Computed values

Calculations on rhodium replacing carbon in zincblende SiC (charge +1) with PBEsol (partly with r2SCAN force constants) + T-matrix (remark: not checked against measurements; the defect's scattering is probably a little low; a weak resonance can come from the cell's size; from a small supercell, whose images affect the defect strongly) yield a resonant phonon-scattering frequency of 2.8 THz.
Calculations on the gas-phase DEA reaction CH2ClI + e⁻ → CH2Cl⁻ + I with PBE0-D3(BJ)//ωB97X-D3(BJ) (remark: not checked against measurements) yield a thermochemical threshold energy at 0 K of 1.59 eV.